Simulation summary

Within r²SCAN, hexagonal Ru (P63/mmc, No. 194) ([1-100] shear on (0001) at fixed hydrostatic p = 8 GPa, other σij relaxed, σ and ε taken with respect to the unsheared state at p) is found to have a lowest phonon frequency at 12.2% shear strain (small-supercell wavevectors, translational modes excluded, negative if imaginary) of 3.08 THz. cubic C (Fd-3m, No. 227) (stretched along [100] with all other stress components relaxed to a constant 4 GPa hydrostatic pressure, stress and strain in excess of their hydrostatic values) was studied in r²SCAN (remark: past the first instability in r2SCAN), where its frequency of the softest non-translational phonon mode in a small supercell under 32.5% tensile strain (negative values denote imaginary modes) equals 4.19 THz. cubic InP (F-43m, No. 216) (tensile axis [111], superimposed isotropic tension held at 2 GPa, remaining stresses relaxed, with the hydrostatically expanded crystal as the stress and strain reference) was studied in r²SCAN, where its frequency of the softest non-translational phonon mode in a small supercell under 12.5% tensile strain (negative values denote imaginary modes) equals 2.01 THz. Within r²SCAN, LiNbO3 (R3c) (LiNbO3-type structure, in hydrostatic tension) is found to have a lowest vibrational frequency of a small supercell at 4% average linear strain (rigid translations removed, imaginary shown as negative) of 2.78 THz. cubic GaAs (F-43m, No. 216) (stretched along [100] with all other stress components relaxed to a constant 4 GPa hydrostatic pressure, stress and strain in excess of their hydrostatic values) was studied in r²SCAN, where its frequency of the softest non-translational phonon mode in a small supercell under 27.5% tensile strain (negative values denote imaginary modes) equals 1.18 THz. Within r²SCAN, HfO2 (P21/c) (baddeleyite structure, axes a < b < c, β = 100°, in shear on (011) along [100], other stresses relaxed) is found to have a lowest q = 0 optic-mode frequency at shear strain γ = 11.4% (negative for an unstable mode) of 3.26 THz. NiSi (Pnma) (MnP-type structure, axes b < a < c, in compression along [001], other stresses relaxed) was studied in r²SCAN, where its lowest phonon frequency at 8% compressive strain (small-supercell wavevectors, translational modes excluded, negative if imaginary) equals 3.92 THz. cubic Ta (Im-3m, No. 229) (stretched along [111] with all other stress components relaxed to a constant 8 GPa hydrostatic pressure, stress and strain in excess of their hydrostatic values) was studied in r²SCAN (remark: past the first instability in r2SCAN), where its frequency of the softest non-translational phonon mode in a small supercell under 22.5% tensile strain (negative values denote imaginary modes) equals -1.07 THz, its frequency of the softest non-translational phonon mode in a small supercell under 25% tensile strain (negative values denote imaginary modes) equals -1.45 THz, its frequency of the softest non-translational phonon mode in a small supercell under 27.5% tensile strain (negative values denote imaginary modes) equals -1.62 THz and its frequency of the softest non-translational phonon mode in a small supercell under 32.5% tensile strain (negative values denote imaginary modes) equals -1.75 THz. Within r²SCAN, Si (Fd-3m) (in uniaxial strain normal to (111), lateral lattice held) is found to have a frequency of the softest non-translational phonon mode in a small supercell under 15% tensile strain (negative values denote imaginary modes) of 4.27 THz. Within r²SCAN, cubic Pt (Fm-3m, No. 225) (pure shear stress on the (111) plane in the [11-2] direction) (remark: a lower, probably false magnetic state was set aside; run without spin, though a magnetic state lies lower at the highest stress) is found to have a lowest phonon frequency at 4.4% shear strain (small-supercell wavevectors, translational modes excluded, negative if imaginary) of 1.99 THz. cubic TiN (Fm-3m, No. 225) ((111) biaxial tension, equal in-plane strains, zero out-of-plane normal stress) was studied in r²SCAN (remark: past the first instability in r2SCAN), where its lowest vibrational frequency of a small supercell biaxially strained by 10% (rigid translations removed, imaginary shown as negative) equals -1.92 THz and its lowest vibrational frequency of a small supercell biaxially strained by 16% (rigid translations removed, imaginary shown as negative) equals -4.96 THz. Within r²SCAN, cubic Ir (Fm-3m, No. 225) (uniaxial deformation normal to the (111) planes, Poisson effect suppressed) is found to have a frequency of the softest non-translational phonon mode in a small supercell under 6% tensile strain (negative values denote imaginary modes) of 1.77 THz. tetragonal WSi2 (I4/mmm, No. 139) (C11b-type structure, fully relaxed shear deformation in the (001)[100] system) was studied in r²SCAN (remark: past the first instability in r2SCAN), where its lowest phonon frequency at 24.5% shear strain (small-supercell wavevectors, translational modes excluded, negative if imaginary) equals -3.10 THz. monoclinic Ga2O3 (C2/m, No. 12) (monoclinic β-gallia structure with a > c > b and β = 104°, sheared along [010] on (001), all other stresses zero) was studied in r²SCAN, where its lowest phonon frequency at 8.8% shear strain (small-supercell wavevectors, translational modes excluded, negative if imaginary) equals 2.68 THz. Within r²SCAN, hexagonal TaN (P-6m2, No. 187) (isostructural with WC, stretched biaxially to equal strains in the (0001) plane, thickness free to change) is found to have a lowest vibrational frequency of a small supercell biaxially strained by 10% (rigid translations removed, imaginary shown as negative) of 2.18 THz and a lowest vibrational frequency of a small supercell biaxially strained by 14% (rigid translations removed, imaginary shown as negative) of 1.52 THz. Within r²SCAN, orthorhombic TiSi2 (Fddd, No. 70) (C54 cell with b < a < c, [110] tension with full relaxation of lateral and shear stresses) is found to have a frequency of the softest non-translational phonon mode in a small supercell under 12.5% tensile strain (negative values denote imaginary modes) of 2.44 THz.